Computed values

With PET-OMat-S (machine-learned potential), we obtain for KAg (P4/mmm) (remark: doubtful: the cell and its end members may not have kept one structure) an alloy formation energy referenced to the Fm3̄m phases of potassium and silver of 72.90 meV atom⁻¹.